## orthorhombic Mn2CrB4 (space group Immm, no. 71)
r2SCAN meta-GGA results
average volume per atom: 8.1 Å³/atom

## orthorhombic CaNaAsO4 (space group Cmcm, no. 63)
HSE06 hybrid DFT results
calculated E_g (direct): 5.50 eV

## yavapaiite-type BaGeP2O8
r2SCAN+rVV10 results
calculated E_g (direct): 5.46 eV

## LiMgAg3 (space group P21/m)
r2SCAN meta-GGA results
OOH adsorption energy using the regularized-restored SCAN (r²SCAN) functional: 2.13 eV

## orthorhombic Ag2GeS3 (space group Cmc21, no. 36)
HSE06 hybrid DFT results
E_form: -0.31 eV/atom
experimental value: formation enthalpy = -198 kJ/mol (298 K, EMF)

## tetragonal TaZrN2 (space group P4/mmm, no. 123)
r2SCAN+rVV10 results
average volume per atom: 11.2 Å³/atom

## orthorhombic dibarium silicate(010) slab (space group Pnma, no. 62)
G0W0 from r2SCAN, with the vacuum from r2SCAN results
ionization energy (G0W0): 6.99 eV
electron affinity from one-shot GW: -0.49 eV

## LaPdCd2 (space group Cmcm)
r2SCAN meta-GGA results
minimum swap energy ΔE_swap over pairs of unlike atoms: 1.00 eV